First-principles data

According to r²SCAN, iron rhodium silicide (Fe₂RhSi) (P4mm, #99) has a number of electrons in occupied 3d states per Fe atom of 6.8, a mean energy of the filled iron 3d states measured from the Fermi level of -2.80 eV, a number of electrons in occupied 4d states per Rh atom of 8.5, a mean energy of the filled rhodium 4d states measured from the Fermi level of -3.49 eV, a number of electrons in occupied 3p states per Si atom of 2.9 and a mean energy of the filled silicon 3p states measured from the Fermi level of -5.15 eV. At the r²SCAN level, Zr₄IrGa intermetallic (P4/mcc, #124) shows a number of electrons in occupied 4p states per Ga atom of 2.5 and a mean energy of the filled gallium 4p states measured from the Fermi level of -2.12 eV. At the r²SCAN level, titanium rhodium bismuth antimonide (Ti₂Rh₂BiSb) (Pm, #6) shows a number of electrons in occupied 3d states per Ti atom of 2.8, a Ti 3d-band center vs. VBM (occupied states) of -1.69 eV, a number of electrons in occupied 4d states per Rh atom of 8.4, a Rh 4d-band center vs. VBM (occupied states) of -2.91 eV, a number of electrons in occupied 6s states per Bi atom of 1.6 and a Bi 6s-band center vs. VBM (occupied states) of -11.54 eV. At the r²SCAN level, hafnium niobium antimonide (HfNbSb) (Pmmn, #59) shows a number of electrons in occupied 5d states per Hf atom of 3.2, a mean energy of the filled hafnium 5d states measured from the Fermi level of -2.37 eV, a number of electrons in occupied 4d states per Nb atom of 4.4, a mean energy of the filled niobium 4d states measured from the Fermi level of -2.27 eV, a number of electrons in occupied 5s states per Sb atom of 1.4 and a mean energy of the filled antimony 5s states measured from the Fermi level of -10.83 eV. At the r²SCAN level, CaHf₂Ir₃ intermetallic (P4/mmm, #123) shows a number of electrons in occupied 5d states per Hf atom of 3.0, a mean energy of the filled hafnium 5d states measured from the Fermi level of -3.75 eV, a number of electrons in occupied 5d states per Ir atom of 8.1 and a mean energy of the filled iridium 5d states measured from the Fermi level of -3.16 eV. According to r²SCAN, Sc₂IrAu intermetallic (P4/mmm, #123) has a number of electrons in occupied 3d states per Sc atom of 1.9, a mean energy of the filled scandium 3d states measured from the Fermi level of -2.87 eV, a number of electrons in occupied 5d states per Ir atom of 8.1, a mean energy of the filled iridium 5d states measured from the Fermi level of -3.20 eV, a number of electrons in occupied 5d states per Au atom of 9.6 and a mean energy of the filled gold 5d states measured from the Fermi level of -5.30 eV. At the r2SCAN+U level, Mn₃SiO₄F₂ (Pnma, #62) shows a number of electrons in occupied 2p states per F atom of 5.7 and a F 2p-band center vs. VBM (occupied states) of -5.05 eV. At the r²SCAN level, ZrRhPtGa (I-4m2) shows a number of electrons in occupied 4s states per Ga atom of 1.2, a mean energy of the filled gallium 4s states measured from the Fermi level of -7.56 eV, a number of electrons in occupied 4p states per Ga atom of 2.4 and a mean energy of the filled gallium 4p states measured from the Fermi level of -3.91 eV. At the r2SCAN+U level, Cu3Zn(OH)6Cl2 (R-3m) shows a number of electrons in occupied 1s states per H atom of 0.3, a H 1s-band center vs. VBM (occupied states) of -6.04 eV, a number of electrons in occupied 3p states per Cl atom of 5.6 and a Cl 3p-band center vs. VBM (occupied states) of -1.43 eV. At the r²SCAN level, Ba₂Ca(HPO₄)₂(H₂PO₄)₂ (P2₁/c, #14) shows a number of electrons in occupied 2p states per O atom of 5.1 and an O 2p-band center vs. VBM (occupied states) of -2.59 eV. At the r²SCAN level, scandium nitride (Sc₃N₂) (P3̄m1, #164) shows a number of electrons in occupied 3d states per Sc atom of 1.6, a mean energy of the filled scandium 3d states measured from the Fermi level of -2.86 eV, a number of electrons in occupied 2p states per N atom of 4.2 and a mean energy of the filled nitrogen 2p states measured from the Fermi level of -4.26 eV. At the r2SCAN+rVV10 level, C₁₁H₁₁N₃O (P1̄, #2) shows a number of electrons in occupied 2p states per N atom of 3.5 and a N 2p-band center vs. VBM (occupied states) of -4.30 eV. At the r²SCAN level, Sr₂Ni₃IrSn₄ intermetallic (P4̄m2, #115) shows a number of electrons in occupied 3d states per Ni atom of 9.0, a mean energy of the filled nickel 3d states measured from the Fermi level of -1.71 eV, a number of electrons in occupied 5d states per Ir atom of 8.3, a mean energy of the filled iridium 5d states measured from the Fermi level of -2.58 eV, a number of electrons in occupied 5s states per Sn atom of 1.5 and a mean energy of the filled tin 5s states measured from the Fermi level of -7.68 eV. According to r²SCAN, lanthanum cobalt silicide (La₃Co₂Si₃) (P2₁/m, #11) has a number of electrons in occupied 3p states per Si atom of 2.9 and a mean energy of the filled silicon 3p states measured from the Fermi level of -2.53 eV. At the r²SCAN level, ScMn2Al4 (I4/mmm) shows a number of electrons in occupied 3d states per Sc atom of 2.0, a mean energy of the filled scandium 3d states measured from the Fermi level of -1.82 eV, a number of electrons in occupied 3d states per Mn atom of 5.8, a mean energy of the filled manganese 3d states measured from the Fermi level of -2.21 eV, a number of electrons in occupied 3p states per Al atom of 2.4 and a mean energy of the filled aluminum 3p states measured from the Fermi level of -3.38 eV. According to r2SCAN+U, KMn4(PO4)3 (Pnma) has a number of electrons in occupied 3p states per K atom of 6.0, a K 3p-band center vs. VBM (occupied states) of -12.37 eV, a number of electrons in occupied 3d states per Mn atom of 5.2, a Mn 3d-band center vs. VBM (occupied states) of -2.60 eV, a number of electrons in occupied 3p states per P atom of 1.0 and a P 3p-band center vs. VBM (occupied states) of -6.48 eV. At the r²SCAN level, Lu₃Pt intermetallic (Pnma, #62) shows a number of electrons in occupied 5d states per Lu atom of 2.1, a mean energy of the filled lutetium 5d states measured from the Fermi level of -1.93 eV, a number of electrons in occupied 4f states per Lu atom of 14, a mean energy of the filled lutetium 4f states measured from the Fermi level of -5.11 eV, a number of electrons in occupied 5d states per Pt atom of 8.9 and a mean energy of the filled platinum 5d states measured from the Fermi level of -3.98 eV. According to r2SCAN+rVV10, C15H17FN2O2 (P-1) has a number of electrons in occupied 2p states per C atom of 2.8, a C 2p-band center vs. VBM (occupied states) of -5.28 eV, a number of electrons in occupied 1s states per H atom of 0.7, a H 1s-band center vs. VBM (occupied states) of -5.47 eV, a number of electrons in occupied 2p states per O atom of 4.5 and an O 2p-band center vs. VBM (occupied states) of -4.15 eV. At the r2SCAN+U level, Fe₄O₃F₅ (Cm, #8) shows a number of electrons in occupied 3d states per Fe atom of 5.7, a Fe 3d-band center vs. VBM (occupied states) of -5.91 eV, a number of electrons in occupied 2p states per O atom of 5.2, an O 2p-band center vs. VBM (occupied states) of -3.28 eV, a number of electrons in occupied 2p states per F atom of 5.7 and a F 2p-band center vs. VBM (occupied states) of -5.68 eV. According to r2SCAN+rVV10, cesium lutetium copper telluride (CsLuCuTe₃) (P2₁/m, #11) has a number of electrons in occupied 5p states per Cs atom of 6.0, a mean energy of the filled cesium 5p states measured from the Fermi level of -8.64 eV, a number of electrons in occupied 5d states per Lu atom of 2.0, a number of electrons in occupied 4f states per Lu atom of 14, a mean energy of the filled lutetium 4f states measured from the Fermi level of -4.65 eV and a number of electrons in occupied 3d states per Cu atom of 9.7. According to r²SCAN, ScMg3 (P63/mmc) has a number of electrons in occupied 3d states per Sc atom of 2.3 and a mean energy of the filled scandium 3d states measured from the Fermi level of -0.91 eV. According to r²SCAN, MgZr₃Zn₄ intermetallic (I4/mmm, #139) has a number of electrons in occupied 4d states per Zr atom of 3.7, a mean energy of the filled zirconium 4d states measured from the Fermi level of -1.82 eV, a number of electrons in occupied 3d states per Zn atom of 9.9 and a mean energy of the filled zinc 3d states measured from the Fermi level of -7.46 eV. According to r2SCAN+rVV10, CsRbGeSe2S (C2/m) has a number of electrons in occupied 4p states per Ge atom of 2.3, a number of electrons in occupied 4p states per Se atom of 4.7, a Se 4p-band center vs. VBM (occupied states) of -1.45 eV, a number of electrons in occupied 3p states per S atom of 4.9 and a S 3p-band center vs. VBM (occupied states) of -1.37 eV. According to r2SCAN+rVV10, ordered CdTe₀.₅Se₀.₅ (I4̄2d, #122) has a number of electrons in occupied 4p states per Se atom of 5.2 and a Se 4p-band center vs. VBM (occupied states) of -2.28 eV. At the r2SCAN+rVV10 level, francium rubidium hydride (Fr₂Rb₃H₅) (C2/m, #12) shows a number of electrons in occupied 4p states per Rb atom of 6.0, a Rb 4p-band center vs. VBM (occupied states) of -10.71 eV, a number of electrons in occupied 1s states per H atom of 1.6 and a H 1s-band center vs. VBM (occupied states) of -0.56 eV. At the r²SCAN level, ZnGa3Al3 (P63/m) shows a number of electrons in occupied 3d states per Zn atom of 9.9, a mean energy of the filled zinc 3d states measured from the Fermi level of -7.86 eV, a number of electrons in occupied 4s states per Ga atom of 1.2, a mean energy of the filled gallium 4s states measured from the Fermi level of -5.46 eV, a number of electrons in occupied 4p states per Ga atom of 2.0 and a mean energy of the filled gallium 4p states measured from the Fermi level of -4.56 eV. At the r²SCAN level, ordered Zr₀.₈Ti₀.₂Rh (P4/mmm, #123) shows a number of electrons in occupied 4d states per Zr atom of 2.9, a mean energy of the filled zirconium 4d states measured from the Fermi level of -2.87 eV, a number of electrons in occupied 3d states per Ti atom of 2.7, a mean energy of the filled titanium 3d states measured from the Fermi level of -2.80 eV, a number of electrons in occupied 4d states per Rh atom of 8.3 and a mean energy of the filled rhodium 4d states measured from the Fermi level of -3.28 eV. According to r²SCAN, calcium actinium aluminum oxide (CaAcAl₃O₇) (Cmm2, #35) has a number of electrons in occupied 3p states per Al atom of 0.7, an Al 3p-band center vs. VBM (occupied states) of -2.92 eV, a number of electrons in occupied 6d states per Ac atom of 1.0, an Ac 6d-band center vs. VBM (occupied states) of -2.18 eV, a number of electrons in occupied 5f states per Ac atom of 0.4 and an Ac 5f-band center vs. VBM (occupied states) of -1.83 eV. According to r²SCAN, Ba₂PdCu₃Sn₄ intermetallic (P4̄m2, #115) has a number of electrons in occupied 5s states per Sn atom of 1.6, a mean energy of the filled tin 5s states measured from the Fermi level of -7.22 eV, a number of electrons in occupied 5p states per Sn atom of 3.2 and a mean energy of the filled tin 5p states measured from the Fermi level of -2.43 eV. According to r2SCAN+rVV10, La8ZnBi5 (I-4) has a number of electrons in occupied 5d states per La atom of 2.2, a mean energy of the filled lanthanum 5d states measured from the Fermi level of -1.81 eV, a number of electrons in occupied 4f states per La atom of 0.1, a mean energy of the filled lanthanum 4f states measured from the Fermi level of -1.53 eV, a number of electrons in occupied 3d states per Zn atom of 9.9 and a mean energy of the filled zinc 3d states measured from the Fermi level of -6.88 eV. According to r²SCAN, Ni₇Rh₂Cu₂ intermetallic (P1̄, #2) has a number of electrons in occupied 3d states per Ni atom of 8.8, a mean energy of the filled nickel 3d states measured from the Fermi level of -2.20 eV, a number of electrons in occupied 4d states per Rh atom of 8.4, a mean energy of the filled rhodium 4d states measured from the Fermi level of -3.07 eV, a number of electrons in occupied 3d states per Cu atom of 9.7 and a mean energy of the filled copper 3d states measured from the Fermi level of -3.01 eV. According to r2SCAN+rVV10, rubidium barium thorium selenide (Rb₂BaThSe₄) (P2/m, #10) has a number of electrons in occupied 4p states per Rb atom of 6.0, a Rb 4p-band center vs. VBM (occupied states) of -10.36 eV, a number of electrons in occupied 5p states per Ba atom of 6.0, a Ba 5p-band center vs. VBM (occupied states) of -11.82 eV, a number of electrons in occupied 6d states per Th atom of 2.2 and a number of electrons in occupied 5f states per Th atom of 0.6.